Simulation summary

Compound	Space group	Case	Theory	Magnetization M [Bohr magnetons per atom]
Fe$_{2}$CoPtNi$_{2}$	P4mm	ε$_{biax}$ = -1.6% in the (110) plane	r2SCAN+rVV10	1.59